First-principles data

harmonic transition-state theory on r2SCAN+rVV10//rev-vdW-DF2 predicts that MoBr4(a) → MoBr3(a) + Br(a) on the Mo(110) surface with a preadsorbed nitrogen density of 8.0 atoms/nm² (in-plane cell area 1.12 nm²) (remark: the same calculation in rev-vdW-DF2 missed its lab check on clean surfaces' barriers; an adsorbed state may be short-lived; the saddle has no imaginary mode on a rigid slab; the layer rearranges into a higher form than its reference, and a lower one may exist) has a log10 of the backward rate constant in s⁻¹ (300 °C, per site at unit coverages) of 5.8. r2SCAN with HSE06 band edges gives the point defect C_O in alpha-aluminium oxide (remark: an unsure finite-size correction; the host's gap may be too narrow) a transition level above valence band (+4/0) of 2.75 eV and a transition level below conduction band (+4/0) of 5.36 eV. r2SCAN ΔSCF predicts that an In atom (with a share of the trapped electrons; neighbours O at 2.17, 2.18, 2.18 and 2.24 Å; nearest metal Ga at 2.62 Å; 3.84 Å from the defect) at interstitial H (charge -1; as a hydroxyl; nearest metals Ga at 2.6 Å, Ga at 2.7 Å, Zn at 2.8 Å, In at 2.9 Å and In at 3.0 Å) in amorphous InGaZnO4 of low density (5.53 g/cm³) (remark: not checked against measurements; a learned potential made the glass; metals trap two of the electrons, and in HSE06 such forms are almost never as stable as charge +1; includes a lasting rearrangement of the glass; without the cell's charged background, about 0.2 eV higher per unit of positive charge) has a core-level In 3d binding-energy shift (relative to its element's mean in the defect-free film) of -0.38 eV. r2SCAN+rVV10 predicts that a free-standing (111) slab of monoclinic (P21/c) ZrO2 with 3 cation layers (surface loading of 4 H2O for every 49 Å² of each face) (remark: not checked against measurements; sensitive to the arrangement of H; the k-mesh can miss a band edge) has an ionisation energy (mean of both faces) of 6.42 eV, an electron affinity (mean of both faces) of 1.90 eV and a calculated band gap (counting any surface states) of 4.51 eV.